Calculated properties

LAK on r²SCAN geometries predicts that an O atom (bonded to 4 Zn; 4.00 Å from the defect) at interstitial H (charge -1; as H on metal; nearest metals Zn at 1.7 Å, Zn at 1.7 Å, Zn at 1.9 Å, Zn at 3.1 Å and Zn at 3.2 Å) in amorphous indium-zinc oxide (1:5 In:Zn) (remark: such values missed their lab check; a learned potential made the glass; usually not the lowest form at this charge) has a NQCC C_Q for ¹⁷O of 1.08 MHz.

HSE06 on r²SCAN geometries gives an O atom (bonded to 2 Ga and 1 Zn; 3.42 Å from the defect) at an O vacancy (charge 0; the missing O was bonded to 2 Ga and 1 Zn; nearest metals Ga at 1.5 Å, Ga at 1.7 Å, Zn at 2.5 Å, Ga at 3.5 Å and Ga at 3.8 Å) in amorphous Ga-Zn oxide (Ga:Zn = 1:1) (remark: such values missed their lab check; a learned potential made the glass) a NQCC C_Q for ¹⁷O of 4.84 MHz.

LAK on r²SCAN geometries predicts that an O atom (bonded to 1 In, 1 Ga and 2 Zn; to 1 Ga and 2 Zn without the defect; 3.28 Å from the defect) at an O vacancy with one H 2.5 Å away (charge -1; as H on metal; the missing O was bonded to 1 Ga and 2 Zn; the metals nearest to the vacant site are Zn at 1.3 Å, Ga at 1.7 Å, Ga at 2.8 Å, Zn at 2.9 Å and Zn at 3.4 Å) in non-crystalline In–Ga–Zn oxide with [In]:[Ga]:[Zn] = 1:3:6 (remark: such values missed their lab check; a learned potential made the glass; metals trap two of the electrons, and in HSE06 such forms are almost never as stable as charge +1) has a NQCC C_Q for ¹⁷O of 1.91 MHz.

r2SCAN gives an O atom (bonded to 3 In at 2.07 to 2.17 Å) in non-crystalline In–Ga–Zn oxide with [In]:[Ga]:[Zn] = 2:1:1 (defect-free, quenched sample 8) (remark: such values missed their lab check; a learned potential made the glass) a NQCC C_Q for ¹⁷O of 5.38 MHz and a quadrupolar asymmetry of 0.29.

LAK on r²SCAN geometries gives an O atom (bonded to 1 In and 2 Ga; 2.80 Å from the defect) at an O vacancy holding one H (charge +1; as H on metal; the missing O was bonded to 1 In and 2 Ga; nearest metals Ga at 1.8 Å, In at 2.2 Å, Ga at 2.5 Å, Ga at 3.4 Å and Ga at 3.8 Å) in non-crystalline In–Ga–Zn oxide with [In]:[Ga]:[Zn] = 2:3:1 (remark: such values missed their lab check; a learned potential made the glass) a NQCC C_Q for ¹⁷O of 4.02 MHz.

r2SCAN predicts that an O atom (bonded to 1 In and 3 Ga; 3.11 Å from the defect) at an O vacancy holding two H (charge +2; as one H on metal and a hydroxyl; the missing O was bonded to 3 Ga; nearest metals Ga at 1.8 Å, Ga at 2.3 Å, Ga at 2.7 Å, Ga at 3.0 Å and Ga at 3.0 Å) in amorphous indium-gallium oxide (1:2 In:Ga) (remark: such values missed their lab check; a learned potential made the glass; the sign means little, as η is near 1) has a NQCC C_Q for ¹⁷O of -3.20 MHz and a quadrupolar asymmetry of 0.96.

LAK on r²SCAN geometries gives an O atom (bonded to 1 In, 1 Ga and 2 Zn; 3.01 Å from the defect) at an O vacancy holding one H (charge -1; as H on metal; the missing O was bonded to 4 Zn; nearest metals Zn at 1.8 Å, Zn at 1.9 Å, Zn at 2.1 Å, Zn at 2.1 Å and Ga at 3.5 Å) in non-crystalline In–Ga–Zn oxide with [In]:[Ga]:[Zn] = 5:1:6 (remark: such values missed their lab check; a learned potential made the glass; it may ionize in a larger cell; metals trap two of the electrons, and in HSE06 such forms are almost never as stable as charge +1) a NQCC C_Q for ¹⁷O of 1.74 MHz.

LAK on r²SCAN geometries predicts that an O atom (bonded to 1 Ga and 3 Zn; 2.95 Å from the defect) at interstitial H (charge +1; as a hydroxyl; nearest metals Ga at 2.4 Å, Zn at 2.5 Å, Zn at 2.5 Å, Zn at 2.7 Å and Zn at 2.7 Å) in amorphous gallium-zinc oxide (1:2 Ga:Zn) (remark: such values missed their lab check; a learned potential made the glass; includes a lasting rearrangement of the glass) has a NQCC C_Q for ¹⁷O of 2.56 MHz.

HSE06 on r²SCAN geometries predicts that an O atom (bonded to 4 Zn at 1.91 to 2.08 Å) in amorphous Ga-Zn oxide (Ga:Zn = 1:5) (defect-free, quenched sample 6) (remark: such values missed their lab check; a learned potential made the glass; the sign means little, as η is near 1) has a NQCC C_Q for ¹⁷O of 2.42 MHz.

LAK on r²SCAN geometries gives an O atom (bonded to 2 In and 2 Zn; 3.37 Å from the defect) at interstitial H (charge +1; as a hydroxyl; nearest metals In at 2.5 Å, In at 2.5 Å, In at 2.6 Å, In at 2.7 Å and In at 3.5 Å) in amorphous indium-zinc oxide (1:2 In:Zn) (remark: such values missed their lab check; a learned potential made the glass; includes a lasting rearrangement of the glass; the sign means little, as η is near 1) a NQCC C_Q for ¹⁷O of -1.84 MHz.

HSE06 on r²SCAN geometries gives an O atom (bonded to 3 In and 1 Zn; to 4 In and 1 Zn without the defect; 3.09 Å from the defect) at interstitial H (charge -1; as H on metal; nearest metals In at 2.0 Å, In at 2.1 Å, In at 2.8 Å, In at 3.0 Å and Zn at 3.0 Å) in amorphous indium-zinc oxide (2:1 In:Zn) (remark: such values missed their lab check; a learned potential made the glass; usually not the lowest form at this charge; includes a lasting rearrangement of the glass) a NQCC C_Q for ¹⁷O of 1.26 MHz.

HSE06 on r²SCAN geometries gives an O atom (bonded to 1 In, 1 Ga and 1 Zn; to 2 In, 1 Ga and 1 Zn without the defect; 2.51 Å from the defect) at an O vacancy (charge +2; the missing O was bonded to 1 Ga and 3 Zn; nearest metals Zn at 2.2 Å, Ga at 2.2 Å, Zn at 2.2 Å, Zn at 2.6 Å and Ga at 3.2 Å) in non-crystalline In–Ga–Zn oxide with [In]:[Ga]:[Zn] = 2:1:3 (remark: such values missed their lab check; a learned potential made the glass; includes a lasting rearrangement of the glass) a NQCC C_Q for ¹⁷O of -3.22 MHz.

r2SCAN predicts that an O atom (bonded to 1 Ga and 2 Zn; 2.68 Å from the defect) at interstitial H (charge -1; as a hydroxyl; nearest metals Zn at 2.2 Å, Zn at 2.5 Å, Ga at 2.5 Å, Ga at 2.7 Å and Ga at 2.7 Å) in amorphous gallium-zinc oxide (2:1 Ga:Zn) (remark: such values missed their lab check; a learned potential made the glass; the structure isn't a minimum in HSE06; metals trap two of the electrons; includes a lasting rearrangement of the glass) has a NQCC C_Q for ¹⁷O of 4.62 MHz and a quadrupolar asymmetry of 0.51.

HSE06 on r²SCAN geometries predicts that an O atom (bonded to 4 Zn; 3.35 Å from the defect) at interstitial H (charge -1; as a hydroxyl; nearest metals Zn at 2.5 Å, Zn at 2.6 Å, Zn at 2.7 Å, In at 2.9 Å and Zn at 3.2 Å) in amorphous indium-zinc oxide (1:1 In:Zn) (remark: such values missed their lab check; a learned potential made the glass; it may ionize in a larger cell; metals trap two of the electrons, and in HSE06 such forms are almost never as stable as charge +1) has a NQCC C_Q for ¹⁷O of 3.06 MHz.

r2SCAN gives an O atom (bonded to 4 In; 3.89 Å from the defect) at interstitial H (charge -1; as a hydroxyl; nearest metals Ga at 2.3 Å, In at 2.7 Å, In at 2.8 Å, In at 2.9 Å and In at 3.1 Å) in amorphous indium-gallium oxide (3:1 In:Ga) (remark: such values missed their lab check; a learned potential made the glass; metals trap two of the electrons, and in HSE06 such forms are almost never as stable as charge +1; includes a lasting rearrangement of the glass) a NQCC C_Q for ¹⁷O of 1.75 MHz and a quadrupolar asymmetry of 0.80.

HSE06 on r²SCAN geometries predicts that an O atom (bonded to 1 In and 2 Ga at 1.91 to 2.16 Å) in amorphous indium-gallium oxide (1:5 In:Ga) (defect-free, quenched sample 8) (remark: such values missed their lab check; a learned potential made the glass) has a NQCC C_Q for ¹⁷O of 5.49 MHz.

r2SCAN gives an O atom (bonded to 3 Ga; 3.25 Å from the defect) at an O vacancy with one H 2.3 Å away (charge -1; as H on metal; the missing O was bonded to 3 Ga; the metals nearest to the vacant site are Ga at 1.0 Å, Ga at 1.7 Å, Ga at 3.0 Å, Ga at 3.5 Å and Ga at 3.6 Å) in Ga2O3 in the amorphous phase (remark: such values missed their lab check; a learned potential made the glass; metals trap two of the electrons; includes a lasting rearrangement of the glass) a NQCC C_Q for ¹⁷O of 5.11 MHz and a quadrupolar asymmetry of 0.63.

HSE06 on r²SCAN geometries predicts that an O atom (bonded to 1 In, 2 Ga and 1 Zn; 2.83 Å from the defect) at an O vacancy with one H 3.6 Å away (charge -1; as H on metal; the missing O was bonded to 2 In and 1 Ga; the metals nearest to the vacant site are Zn at 1.5 Å, In at 1.9 Å, Zn at 2.1 Å, Zn at 2.6 Å and Ga at 3.0 Å) in amorphous InGaZnO4 generated with a cooling rate of 270 K/ps (remark: such values missed their lab check; a learned potential made the glass; metals trap two of the electrons, and in HSE06 such forms are almost never as stable as charge +1; includes a lasting rearrangement of the glass) has a NQCC C_Q for ¹⁷O of -3.23 MHz.

r2SCAN gives an O atom (bonded to 1 In and 2 Ga; 3.02 Å from the defect) at interstitial H (charge +1; as a hydroxyl; nearest metals Zn at 2.3 Å, Zn at 2.5 Å, Zn at 2.8 Å, Ga at 3.1 Å and Zn at 3.1 Å) in non-crystalline In–Ga–Zn oxide with [In]:[Ga]:[Zn] = 3:1:2 (remark: such values missed their lab check; a learned potential made the glass) a NQCC C_Q for ¹⁷O of 5.33 MHz and a quadrupolar asymmetry of 0.75.

HSE06 on r²SCAN geometries gives an O atom (bonded to 2 In and 2 Ga at 1.90 to 2.31 Å) in amorphous indium-gallium oxide (1:1 In:Ga) (defect-free, quenched sample 7) (remark: such values missed their lab check; a learned potential made the glass) a NQCC C_Q for ¹⁷O of 2.92 MHz.

LAK on r²SCAN geometries predicts that an O atom (bonded to 3 In and 1 Zn; 3.24 Å from the defect) at an O vacancy (charge +2; the missing O was bonded to 2 In, 1 Ga and 1 Zn; nearest metals In at 2.4 Å, In at 2.5 Å, Ga at 2.6 Å, Zn at 2.9 Å and Zn at 3.0 Å) in non-crystalline In–Ga–Zn oxide with [In]:[Ga]:[Zn] = 3:2:1 (remark: such values missed their lab check; a learned potential made the glass) has a NQCC C_Q for ¹⁷O of -3.39 MHz.

HSE06 on r²SCAN geometries gives an O atom (bonded to 3 In and 1 Zn at 2.01 to 2.36 Å) in amorphous In-Ga-Zn oxide (In:Ga:Zn = 5:1:3) (defect-free, quenched sample 6) (remark: such values missed their lab check; a learned potential made the glass) a NQCC C_Q for ¹⁷O of -3.00 MHz.

r2SCAN gives an O atom (bonded to 4 In; 3.55 Å from the defect) at an O vacancy (charge 0; the missing O was bonded to 4 In; nearest metals In at 2.0 Å, In at 2.1 Å, In at 2.3 Å, In at 2.8 Å and In at 3.4 Å) in amorphous In2O3 (remark: such values missed their lab check; a learned potential made the glass; the structure isn't a minimum in HSE06; it may ionize in a larger cell) a NQCC C_Q for ¹⁷O of 0.92 MHz and a quadrupolar asymmetry of 0.61.

LAK on r²SCAN geometries gives an O atom (bonded to 4 In; 3.90 Å from the defect) at interstitial H (charge +1; as a hydroxyl; nearest metals In at 2.5 Å, In at 2.6 Å, Ga at 2.6 Å, In at 3.0 Å and In at 3.3 Å) in amorphous indium-gallium oxide (2:1 In:Ga) (remark: such values missed their lab check; a learned potential made the glass) a NQCC C_Q for ¹⁷O of 1.84 MHz.

LAK on r²SCAN geometries gives an O atom (bonded to 3 Ga; 3.45 Å from the defect) at interstitial H (charge -1; as H on metal; nearest metals Ga at 1.7 Å, Zn at 1.9 Å, Zn at 2.6 Å, Ga at 3.1 Å and Ga at 3.3 Å) in non-crystalline In–Ga–Zn oxide with [In]:[Ga]:[Zn] = 1:4:1 (remark: such values missed their lab check; a learned potential made the glass; usually not the lowest form at this charge) a NQCC C_Q for ¹⁷O of 4.89 MHz.

HSE06 on r²SCAN geometries predicts that an O atom (bonded to 1 In, 1 Ga and 1 Zn; 3.75 Å from the defect) at an O vacancy (charge +2; the missing O was bonded to 3 In and 1 Zn; nearest metals Zn at 2.1 Å, In at 2.3 Å, In at 2.4 Å, In at 2.6 Å and Ga at 3.8 Å) in non-crystalline In–Ga–Zn oxide with [In]:[Ga]:[Zn] = 3:1:1 (remark: such values missed their lab check; a learned potential made the glass; the sign means little, as η is near 1) has a NQCC C_Q for ¹⁷O of -3.81 MHz.

r2SCAN predicts that an O atom (bonded to 3 Ga at 1.85 to 1.90 Å) in amorphous gallium-zinc oxide (5:1 Ga:Zn) (defect-free, quenched sample 5) (remark: such values missed their lab check; a learned potential made the glass) has a NQCC C_Q for ¹⁷O of 4.48 MHz and a quadrupolar asymmetry of 0.12.

LAK on r²SCAN geometries predicts that an O atom (bonded to 4 Zn; 3.46 Å from the defect) at interstitial H (charge -1; as H on metal; nearest metals Zn at 1.6 Å, Ga at 2.2 Å, Ga at 2.6 Å, Ga at 3.0 Å and Zn at 3.1 Å) in non-crystalline In–Ga–Zn oxide with [In]:[Ga]:[Zn] = 1:1:4 (remark: such values missed their lab check; a learned potential made the glass; usually not the lowest form at this charge; includes a lasting rearrangement of the glass) has a NQCC C_Q for ¹⁷O of 1.35 MHz.

r2SCAN gives an O atom (bonded to 1 In, 1 Ga and 1 Zn; to 1 In, 1 Ga and 2 Zn without the defect; 3.33 Å from the defect) at interstitial H (charge -1; as H on metal; nearest metals Zn at 1.6 Å, Ga at 1.8 Å, Zn at 2.9 Å, Ga at 3.0 Å and Ga at 3.3 Å) in amorphous In-Ga-Zn oxide (In:Ga:Zn = 1:1:2) (remark: such values missed their lab check; a learned potential made the glass; usually not the lowest form at this charge; includes a lasting rearrangement of the glass) a NQCC C_Q for ¹⁷O of 4.50 MHz and a quadrupolar asymmetry of 0.03.

HSE06 on r²SCAN geometries predicts that an O atom (bonded to 3 Ga; 2.66 Å from the defect) at an O vacancy (charge +2; the missing O was bonded to 1 In, 1 Ga and 1 Zn; nearest metals Ga at 1.9 Å, Zn at 2.1 Å, In at 3.0 Å, In at 3.1 Å and In at 3.4 Å) in non-crystalline In–Ga–Zn oxide with [In]:[Ga]:[Zn] = 1:2:1 (remark: such values missed their lab check; a learned potential made the glass; the structure isn't a minimum in HSE06; includes a lasting rearrangement of the glass) has a NQCC C_Q for ¹⁷O of 6.62 MHz.